DFT results

* anatase titanium dioxide, In on the Ti site (In_Ti): r2SCAN with HSE06 band edges (remark: this method missed its lab check on levels) ZPL energy for electron capture by the 0 charge state 2.78 eV, Franck-Condon shift dFC for capture of an electron by a center of charge 0 1.08 eV, mean phonon energy Eph for capture of an electron by the 0 charge state 59 meV, lower limit on the Huang–Rhys factor for electron capture by a center of charge 0 18.3, classical nonradiative multiphonon (NMP) barrier for electron capture in charge state 0 0.68 eV, 300 K emission peak width (FWHM) for capture of a CBM electron by the 0 charge state 0.66 eV
* ZrSiO4 in I41/amd, interstitial Na: HSE06 hybrid DFT (remark: a lower state may be missing; the carriers may be the host's own; this method missed its lab check on levels) ZPL energy for hole capture by the 0 charge state 5.73 eV, relaxation energy for hole capture in charge state 0 0.60 eV, ⟨ħω⟩ (h⁺ capture, initial q = 0) 95 meV, lower-bound estimate of the Huang–Rhys parameter S for hole trapping in charge state 0 6.3, classical hole capture barrier (q = 0) 10.91 eV, luminescence band maximum for radiative capture of a hole by the defect with charge 0 5.12 eV
* ferroelectric lithium niobate in R3c, #161, interstitial Cr atom (Cr_i): DD-RSH-CAM (remark: a lower state may be missing; a charge may not be stable; the guest may have taken a host atom's site; this method missed its lab check on levels) ZPL energy for electron capture by the +4 charge state 4.80 eV, Franck-Condon shift dFC for capture of an electron by a center of charge +4 1.18 eV, mean phonon energy Eph for capture of an electron by the +4 charge state 80 meV, lower limit on the Huang–Rhys factor for electron capture by a center of charge +4 14.7, classical nonradiative multiphonon (NMP) barrier for electron capture in charge state +4 2.78 eV, PL peak position for radiative electron capture by the +4 charge state 3.62 eV
* alpha-aluminum oxide in R-3c, #167, Pb on the Al site (Pb_Al): DD-RSH-CAM (remark: a charge may not be stable; this method missed its lab check on levels) ZPL energy for hole capture by the 0 charge state 5.53 eV, relaxation energy for hole capture in charge state 0 1.54 eV, ⟨ħω⟩ (h⁺ capture, initial q = 0) 79 meV, lower-bound estimate of the Huang–Rhys parameter S for hole trapping in charge state 0 19.4, classical hole capture barrier (q = 0) 2.58 eV, luminescence band maximum for radiative capture of a hole by the defect with charge 0 3.98 eV
* h-BN in P63/mmc, Zn on B's site: r2SCAN+rVV10 with HSE06 band edges + a polaron self-interaction correction (remark: this method missed its lab check on levels) ZPL energy for electron capture by the 0 charge state 2.97 eV, Franck-Condon shift dFC for capture of an electron by a center of charge 0 0.49 eV, mean phonon energy Eph for capture of an electron by the 0 charge state 120 meV, classical nonradiative multiphonon (NMP) barrier for electron capture in charge state 0 3.15 eV, 300 K emission peak width (FWHM) for capture of a CBM electron by the 0 charge state 0.58 eV
* alpha-germanium selenide in Pnma, #62, Al on the Ge site (Al_Ge): HSE06 hybrid DFT (remark: a charge may not be stable; not checked against measurements) ZPL energy for hole capture by the -1 charge state 0.72 eV, relaxation energy for hole capture in charge state -1 0.44 eV, ⟨ħω⟩ (h⁺ capture, initial q = -1) 13 meV, lower-bound estimate of the Huang–Rhys parameter S for hole trapping in charge state -1 33.6, classical hole capture barrier (q = -1) 0.04 eV
* HfZrO4 in P-1, N on O's site, an ordered alloy, on the 2i site with 1 Hf + 2 Zr + 1 O neighbours at a mean 2.20 Å: HSE06 hybrid DFT (remark: a charge may not be stable; not checked against measurements) ZPL energy for electron capture by the 0 charge state 3.38 eV, Franck-Condon shift dFC for capture of an electron by a center of charge 0 1.19 eV, mean phonon energy Eph for capture of an electron by the 0 charge state 53 meV, lower limit on the Huang–Rhys factor for electron capture by a center of charge 0 22.3, classical nonradiative multiphonon (NMP) barrier for electron capture in charge state 0 1.01 eV, PL peak position for radiative electron capture by the 0 charge state 2.19 eV
* Al7GaN8 in Cm, #8, interstitial Cl atom (Cl_i), an ordered alloy: r2SCAN with HSE06 band edges (remark: a lower state may be missing) ZPL energy for hole capture by the -1 charge state 3.23 eV, relaxation energy for hole capture in charge state -1 2.09 eV, emission bandwidth at 300 K for hole capture by a center of charge -1 0.82 eV
* sinoite (disilicon dinitride oxide), As on the O site (As_O): r2SCAN with HSE06 band edges (remark: this method missed its lab check on levels) ZPL energy for electron capture by the 0 charge state 3.37 eV, Franck-Condon shift dFC for capture of an electron by a center of charge 0 0.92 eV, mean phonon energy Eph for capture of an electron by the 0 charge state 71 meV, classical nonradiative multiphonon (NMP) barrier for electron capture in charge state 0 1.62 eV, 300 K emission peak width (FWHM) for capture of a CBM electron by the 0 charge state 0.64 eV
* 3C-SiC in F-43m, Mg on Si's site: HSE06 hybrid DFT ZPL energy for electron capture by the -1 charge state 0.99 eV, Franck-Condon shift dFC for capture of an electron by a center of charge -1 0.40 eV, mean phonon energy Eph for capture of an electron by the -1 charge state 81 meV, lower limit on the Huang–Rhys factor for electron capture by a center of charge -1 4.9, classical nonradiative multiphonon (NMP) barrier for electron capture in charge state -1 0.22 eV, PL peak position for radiative electron capture by the -1 charge state 0.59 eV
* hexagonal La2O3 in P-3m1, Pd on La's site: r2SCAN with HSE06 band edges ZPL energy for hole capture by the -3 charge state 3.12 eV, relaxation energy for hole capture in charge state -3 1.05 eV, ⟨ħω⟩ (h⁺ capture, initial q = -3) 39 meV, lower-bound estimate of the Huang–Rhys parameter S for hole trapping in charge state -3 27.1, classical hole capture barrier (q = -3) 1.01 eV, emission bandwidth at 300 K for hole capture by a center of charge -3 0.60 eV
* zinc-blende gallium antimonide in F-43m, #216, interstitial Ta atom (Ta_i): HSE06 hybrid DFT (remark: an unsure finite-size correction; a lower state may be missing; this method missed its lab check on levels) ZPL energy for hole capture by the +1 charge state 0.49 eV, relaxation energy for hole capture in charge state +1 0.20 eV, ⟨ħω⟩ (h⁺ capture, initial q = +1) 18 meV, lower-bound estimate of the Huang–Rhys parameter S for hole trapping in charge state +1 10.6, classical hole capture barrier (q = +1) 0.11 eV, luminescence band maximum for radiative capture of a hole by the defect with charge +1 0.29 eV
* ferroelectric LiTaO3 in R3c, interstitial Mo: HSE06 hybrid DFT (remark: a lower state may be missing; the guest may have taken a host atom's site; this method missed its lab check on levels) ZPL energy for electron capture by the +5 charge state 2.84 eV, Franck-Condon shift dFC for capture of an electron by a center of charge +5 1.14 eV, mean phonon energy Eph for capture of an electron by the +5 charge state 80 meV, lower limit on the Huang–Rhys factor for electron capture by a center of charge +5 14.3, classical nonradiative multiphonon (NMP) barrier for electron capture in charge state +5 0.63 eV, PL peak position for radiative electron capture by the +5 charge state 1.69 eV
* rutile germania, Mo on the Ge site (Mo_Ge): DD-RSH-CAM ZPL energy for hole capture by the 0 charge state 3.08 eV, relaxation energy for hole capture in charge state 0 0.91 eV, ⟨ħω⟩ (h⁺ capture, initial q = 0) 96 meV, lower-bound estimate of the Huang–Rhys parameter S for hole trapping in charge state 0 9.5, classical hole capture barrier (q = 0) 1.30 eV, luminescence band maximum for radiative capture of a hole by the defect with charge 0 2.17 eV
* wurtzite AlN in P63mc, interstitial Ru: HSE06 hybrid DFT (remark: a lower state may be missing; this method missed its lab check on levels) ZPL energy for hole capture by the +1 charge state 3.44 eV, relaxation energy for hole capture in charge state +1 1.43 eV, ⟨ħω⟩ (h⁺ capture, initial q = +1) 54 meV, classical hole capture barrier (q = +1) 0.71 eV, luminescence band maximum for radiative capture of a hole by the defect with charge +1 2.01 eV, emission bandwidth at 300 K for hole capture by a center of charge +1 0.74 eV
* HfO2 in Pca21, Mn on Hf's site: r2SCAN with HSE06 band edges (remark: this method missed its lab check on levels) ZPL energy for electron capture by the -1 charge state 3.09 eV, Franck-Condon shift dFC for capture of an electron by a center of charge -1 1.40 eV, mean phonon energy Eph for capture of an electron by the -1 charge state 65 meV, lower limit on the Huang–Rhys factor for electron capture by a center of charge -1 21.5, classical nonradiative multiphonon (NMP) barrier for electron capture in charge state -1 0.51 eV, 300 K emission peak width (FWHM) for capture of a CBM electron by the -1 charge state 0.77 eV
* Cu2O (copper(I) oxide) in Pn-3m, #224, interstitial Fe atom (Fe_i): HSE06 hybrid DFT (remark: a lower state may be missing; the guest may have taken a host atom's site; this method missed its lab check on levels) ZPL energy for electron capture by the +2 charge state 1.50 eV, Franck-Condon shift dFC for capture of an electron by a center of charge +2 0.18 eV, mean phonon energy Eph for capture of an electron by the +2 charge state 38 meV, classical nonradiative multiphonon (NMP) barrier for electron capture in charge state +2 2.40 eV, PL peak position for radiative electron capture by the +2 charge state 1.32 eV, 300 K emission peak width (FWHM) for capture of a CBM electron by the +2 charge state 0.25 eV
* alpha-calcium fluoride, interstitial Na atom (Na_i): HSE06 hybrid DFT (remark: a lower state may be missing; the carriers may be the host's own; this method missed its lab check on levels) ZPL energy for hole capture by the 0 charge state 9.01 eV, relaxation energy for hole capture in charge state 0 1.59 eV, ⟨ħω⟩ (h⁺ capture, initial q = 0) 46 meV, lower-bound estimate of the Huang–Rhys parameter S for hole trapping in charge state 0 34.4, classical hole capture barrier (q = 0) 8.64 eV, luminescence band maximum for radiative capture of a hole by the defect with charge 0 7.42 eV
* InAl7N8 in Cm, Ir on Al's site, an ordered alloy, on the 4b site with 4 N neighbours at a mean 1.90 Å: DD-RSH-CAM ZPL energy for electron capture by the +1 charge state 2.78 eV, Franck-Condon shift dFC for capture of an electron by a center of charge +1 0.75 eV, mean phonon energy Eph for capture of an electron by the +1 charge state 84 meV, lower limit on the Huang–Rhys factor for electron capture by a center of charge +1 8.9, classical nonradiative multiphonon (NMP) barrier for electron capture in charge state +1 1.38 eV, PL peak position for radiative electron capture by the +1 charge state 2.03 eV
* diamond (carbon), Cu substitutional (Cu_C): r2SCAN with HSE06 band edges (remark: this method missed its lab check on levels) ZPL energy for hole capture by the -1 charge state 2.89 eV, relaxation energy for hole capture in charge state -1 0.20 eV, ⟨ħω⟩ (h⁺ capture, initial q = -1) 106 meV, lower-bound estimate of the Huang–Rhys parameter S for hole trapping in charge state -1 1.9, classical hole capture barrier (q = -1) 9.04 eV, emission bandwidth at 300 K for hole capture by a center of charge -1 0.35 eV
* zinc-blende InP in F-43m, interstitial C: DD-RSH-CAM (remark: a lower state may be missing; this method missed its lab check on levels) ZPL energy for hole capture by the 0 charge state 0.91 eV, relaxation energy for hole capture in charge state 0 0.43 eV, luminescence band maximum for radiative capture of a hole by the defect with charge 0 0.48 eV, emission bandwidth at 300 K for hole capture by a center of charge 0 0.40 eV
* ZrO2 (zirconium dioxide) in Pca21, #29, Mo on the Zr site (Mo_Zr): r2SCAN with HSE06 band edges ZPL energy for electron capture by the +1 charge state 2.76 eV, Franck-Condon shift dFC for capture of an electron by a center of charge +1 0.87 eV, mean phonon energy Eph for capture of an electron by the +1 charge state 76 meV, lower limit on the Huang–Rhys factor for electron capture by a center of charge +1 11.5, classical nonradiative multiphonon (NMP) barrier for electron capture in charge state +1 1.02 eV, 300 K emission peak width (FWHM) for capture of a CBM electron by the +1 charge state 0.64 eV
* tetragonal BTO, Cu on the Ti site (Cu_Ti): HSE06 hybrid DFT (remark: the perfect host is probably unstable at 0 K; this method missed its lab check on levels) ZPL energy for hole capture by the -3 charge state 2.72 eV, relaxation energy for hole capture in charge state -3 1.02 eV, ⟨ħω⟩ (h⁺ capture, initial q = -3) 73 meV, lower-bound estimate of the Huang–Rhys parameter S for hole trapping in charge state -3 14.0, classical hole capture barrier (q = -3) 0.71 eV, luminescence band maximum for radiative capture of a hole by the defect with charge -3 1.70 eV
* bixbyite indium(III) oxide in Ia-3, #206, interstitial Au atom (Au_i): HSE06 hybrid DFT (remark: a lower state may be missing; a charge may not be stable; this method missed its lab check on levels) ZPL energy for electron capture by the +2 charge state 1.82 eV, Franck-Condon shift dFC for capture of an electron by a center of charge +2 1.03 eV, mean phonon energy Eph for capture of an electron by the +2 charge state 47 meV, classical nonradiative multiphonon (NMP) barrier for electron capture in charge state +2 0.15 eV, PL peak position for radiative electron capture by the +2 charge state 0.79 eV, 300 K emission peak width (FWHM) for capture of a CBM electron by the +2 charge state 0.61 eV